We ran PET-OMAD-S (machine-learned potential) on GaAl₅As₆ (Pmm2) and found that its bulk modulus K is 67 GPa.

We ran PET-MAD-S 1.6 (machine-learned potential) on BeCd₄Se₅ (R3m) and found that its bulk modulus K is 51 GPa.